Calculated properties

crystal; system; theory; summed spin population Σρ(Mg) [electrons]; summed spin population Σρ(N) [electrons]; summed spin population Σρ(O) [electrons]
MgO; nitrogen-nitrogen pair (NO–NO), charge -1, spin 1/2, about D2h symmetry; HSE06; 0.05; 0.89; 0.06